Simulation summary

Calculations on PdLa5Se4 (I4/mmm, #139) with r2SCAN+rVV10 yield a number of 5d electrons per lanthanum atom in filled states of 2.1, a mean energy of the filled lanthanum 5d states measured from the Fermi level of -2.92 eV, a number of 4f electrons per lanthanum atom in filled states of 0.2, a mean energy of the filled lanthanum 4f states measured from the Fermi level of -2.41 eV, a number of 4d electrons per palladium atom in filled states of 9.2 and a mean energy of the filled palladium 4d states measured from the Fermi level of -3.36 eV. With r2SCAN+U, we obtain for Zn3Cr4P6O24 (P-1, #2) a number of 3d electrons per zinc atom in filled states of 9.9, an occupied Zn 3d band center relative to the valence band maximum of -4.71 eV, a number of 3d electrons per chromium atom in filled states of 4.0, an occupied Cr 3d band center relative to the valence band maximum of -2.51 eV, a number of 3p electrons per phosphorus atom in filled states of 1.0 and an occupied P 3p band center relative to the valence band maximum of -6.02 eV. Calculations on Ba2Ga2Al3 (C2/m) with r2SCAN meta-GGA yield a number of 5p electrons per barium atom in filled states of 6.0, a mean energy of the filled barium 5p states measured from the Fermi level of -13.69 eV, a number of 4s electrons per gallium atom in filled states of 1.3, a mean energy of the filled gallium 4s states measured from the Fermi level of -5.87 eV, a number of 4p electrons per gallium atom in filled states of 2.5 and a mean energy of the filled gallium 4p states measured from the Fermi level of -2.12 eV. With r2SCAN+rVV10, we obtain for VRbP2S7 (C2, #5) a number of 4p electrons per rubidium atom in filled states of 6.0, an occupied Rb 4p band center relative to the valence band maximum of -10.72 eV, a number of 3d electrons per vanadium atom in filled states of 3.6, an occupied V 3d band center relative to the valence band maximum of -1.74 eV, a number of 3p electrons per phosphorus atom in filled states of 2.8 and a number of 3p electrons per sulfur atom in filled states of 4.6. Calculations on Ba7BrClF12 (P-6, #174) with r2SCAN meta-GGA yield a number of 2p electrons per fluorine atom in filled states of 5.8 and an occupied F 2p band center relative to the valence band maximum of -1.93 eV. With r2SCAN+rVV10, we obtain for C10H10O2 (P-1) a number of 2p electrons per carbon atom in filled states of 2.8, an occupied C 2p band center relative to the valence band maximum of -4.86 eV, a number of 1s electrons per hydrogen atom in filled states of 0.6, an occupied H 1s band center relative to the valence band maximum of -5.64 eV, a number of 2p electrons per oxygen atom in filled states of 4.7 and an occupied O 2p band center relative to the valence band maximum of -4.12 eV. Calculations on Ni2GeS3 (Cc, #9) with r2SCAN meta-GGA yield a number of 3d electrons per nickel atom in filled states of 8.8, a mean energy of the filled nickel 3d states measured from the Fermi level of -1.83 eV, a number of 4s electrons per germanium atom in filled states of 1.4, a mean energy of the filled germanium 4s states measured from the Fermi level of -9.79 eV, a number of 4p electrons per germanium atom in filled states of 2.2 and a number of 3p electrons per sulfur atom in filled states of 4.6. Calculations on NpNiYO6 (P-31c, #163) with r2SCAN+U yield a number of 5f electrons per neptunium atom in filled states of 3.5, an occupied Np 5f band center relative to the valence band maximum of -2.33 eV, a number of 2p electrons per oxygen atom in filled states of 4.7 and an occupied O 2p band center relative to the valence band maximum of -2.53 eV.